Computed values

At the DFT (PBEsol) level, the (100) surface plane of tetragonal lanthanum oxychloride (4.1 Å film) shows an ionization energy of 6.97 eV.

At the MACE-MPA-0 (machine-learned potential) level, the (001) surface plane of titanium monoboride (Pnma, #62) (6.8 Å film) shows a surface energy of 3.01 J m⁻².

At the DFT-LDA level, a neutral Sb vacancy (site 1 of 2) in BiSbSeTe2 (Cm) (30-atom cell, from the pure elements) (remark: doubtful: it includes the strain energy of another functional's geometry) shows a defect formation energy of 2.16 eV.

At the LAK level, a two-dimensional crystal of HfS₂Se₂Sn (remark: doubtful) shows an ionization energy of 6.21 eV.